DFT results

Cs2ScHfO3N (P21/m), (001) surface by r²SCAN+rVV10 -> ionization energy 2.54 eV
HfZrFe2Ru2Si2 (P-4m2) by r2SCAN -> bulk modulus 229 GPa
barium tetrafluorostannate (#129) by r2SCAN -> shear modulus 17 GPa, Young's modulus 42 GPa
Bi2HgO4 (C2/m) by r²SCAN+rVV10 -> volume 18.4 Å³ per atom
zinc-blende aluminum nitride by r2SCAN -> shear modulus 134 GPa, Young's modulus 331 GPa; vs observed: AlN (P63mc): shear modulus = 126 GPa (ceramic, hot-pressed); AlN (hexagonal, P63mc): Young's modulus = 350 GPa (ceramic)
MgSrBa₂Si₂O₈ (#164) by r2SCAN -> volume 13.9 Å³ per atom
CuLa₄Li₃O₄Te₄ (#111) by r2SCAN -> magnetic moment 0.00 μB per atom
TcAl₇MgAg₇F₃₂ (#1) by r2SCAN -> density 4.70 g/cm³, energy above competing phases 76 meV/atom, cohesive energy 4.63 eV/atom
SrBa₂SiO₅ (#140), (111) surface by r2SCAN (remark: perhaps lowered by a distortion) -> surface energy 0.78 J/m²
Ti₂Tl₂O₅ (#12) by HSE06 -> calculated least direct gap 3.34 eV, calculated band gap with spin-orbit coupling 3.19 eV
Sr3VO4N (P21/c) by r2SCAN -> volume 15.4 Å³ per atom
Cu₂Mg₂Sr₂BaP₄ (#147), (112̄1) surface by r2SCAN -> ionization energy 3.29 eV